Calculated properties

[scalar-relativistic r2SCAN] isolated neutral B–Xe atom pair, lowest potential curve found, separated-atom asymptote set to zero (remark: not checked against measurements): two-body interaction energy at 1 Å separation = 67.23 eV, two-body interaction energy at 1.1 Å separation = 45.97 eV, two-body interaction energy at 1.2 Å separation = 31.13 eV, two-body interaction energy at 1.3 Å separation = 20.91 eV, two-body interaction energy at 1.4 Å separation = 14.02 eV, two-body interaction energy at 1.5 Å separation = 9.437 eV
[HSE06 on r2SCAN geometries] non-crystalline Ga-Zn oxide of metal composition Ga:Zn = 2:1, Zn atom (bonded to 5 O at 1.88 to 2.29 Å), no defects, quench #1 (remark: such values missed their lab check; a learned potential made the glass): C_Q(⁶⁷Zn) = -34.2 MHz